First-principles data

1. InGaAl4As6 in P3m1, neutral aluminum antisite on the arsenic site (site 2 of 6), 48-site supercell: LDA (remark: doubtful) net spin moment of the cell 0.145 μB, largest spin moment on one atom 0.013 μB
2. Cd2Zn5S5Te2 in R3m, N substituting for S (site 1 of 5), 1 in 15: PBEsol (remark: doubtful) net spin moment of the cell 0.238 μB, largest spin moment on one atom 0.025 μB